First-principles data

When the etch step (*Si)SiH2(OH) → *Si(OH) + SiH2(g) (SiH2 leaving) on H-terminated Si(111) with one H per top-layer Si atom (1.15 nm² cell) is calculated with HSE06-D3(BJ)//r2SCAN+rVV10 (remark: r2SCAN+rVV10 missed its lab check on barriers; the products lie above the transition state; the saddle covers only part of the step), the barrier height is 1.96 eV.